Simulation summary

With GGA-PBE, we obtain for Cu2In2STe2Se (P1) a mixing energy relative to Cu₂In₂SSe₃ and Cu₂In₂STe₃ in the C2 structure of 2.903 meV per atom.